First-principles data

With r²SCAN, we obtain for Gd2Hf2O7 in Fd-3m a lowest Γ-point optical vibrational wavenumber of 36 1/cm.

Calculations on Nb₁₅VAl₇SiC₈ in P3m1 with r²SCAN yield a lowest Γ-point optical vibrational wavenumber of 87 1/cm and an ω_max(Γ) without LO-TO splitting of 651 1/cm.